First-principles data

formula & symmetry & system & method & result \\
\hline
K2AgAuTe2 & P-6m2 & - & MACE-MPA-0 (machine-learned potential) & bulk modulus 23 GPa \\
TaW2N3 & P4/mmm & - & MACE-MPA-0 (machine-learned potential) & bulk modulus 254 GPa \\
NbTi3Sb2P2 & P3m1 & +1.5% uniaxial strain along [0001] & PET-OMat-S (machine-learned potential) & lowest optical phonon at the zone centre (negative if imaginary) 90.75 cm⁻¹ \\
Ba2Zn2Al & C2/m & - & DFT (LDA) & volume 26.7 Å³ per atom \\
BaSrCa2Zn & P4/mmm & - & DFT-PBEsol & resistivity times mean free path, ρλ (in the basal plane) 21.18 10⁻¹⁶ Ω m²; resistivity times mean free path, ρλ (along c) 21.16 10⁻¹⁶ Ω m²; Poisson's ratio (Hill average) 0.283; longitudinal speed of sound in a polycrystal 3.227 km/s; transverse speed of sound in a polycrystal 1.774 km/s; elastic Debye temperature 168.6 K \\
Sn3Ge2Pb & I-4m2 & - & SevenNet-0 (machine-learned potential) & shear modulus (Hill average) 7.52 GPa; Young's modulus (Hill average) 21.11 GPa; elastic constant C11 44.49 GPa; elastic constant C12 29.19 GPa; elastic constant C13 32.93 GPa; elastic constant C33 51.55 GPa \\
In3AlAs2Bi2 & P3m1 & - & PET-OMat-S (machine-learned potential) & lowest optical phonon at the zone centre (negative if imaginary) 19.28 cm⁻¹ \\
AgPS & Pnma & under 3 GPa pressure & DFT-PBEsol & volume 19.2 Å³ per atom \\
MgLuNO & Pmma & - & BEEF-vdW & theoretical smallest direct gap 1.405 eV \\
Mg2AgInTe4 & I-42m & - & DFT-r2SCAN & formation energy -0.71 eV per atom \\
Ca2ThS4 & Cmmm & -3% uniaxial strain along [001] & DFT-r2SCAN & lowest optical phonon at the zone centre (negative if imaginary) 62.60 cm⁻¹; mean electronic relative permittivity 4.532; long-wavelength refractive index (mean over directions) 2.129 \\
KLiO & Cmce & - & DFT-r2SCAN & longest distance from K to its first shell of neighbours 3.432 Å \\
CaRu2Sb2 & I4/mmm & lattice parameters set to LaRu2Sb2 values & PET-OMat-S (machine-learned potential) & lowest optical phonon at the zone centre (negative if imaginary) 95.47 cm⁻¹ \\
W8Hg & I4/mmm & uniaxially strained by +3.6% along [001] & DFT-HSE06 & theoretical band gap 0.00 eV \\
La5Ag & P4/mmm & ε_biax = +3% in the (110) plane, all other strains zero & DFT-PBEsol & theoretical band gap 0.00 eV \\
Ba3Al2WO9 & P-3m1 & - & DFT-PBEsol & lowest optical phonon at the zone centre (negative if imaginary) 106.5 cm⁻¹; mean electronic relative permittivity 4.811; mean lattice thermal conductivity at 300 K 5.489 W/(m K); lattice thermal conductivity across the c axis at 300 K 5.274 W/(m K); lattice thermal conductivity along the c axis at 300 K 5.921 W/(m K); mean lattice thermal conductivity at 300 K with a single isotope of each element 5.505 W/(m K) \\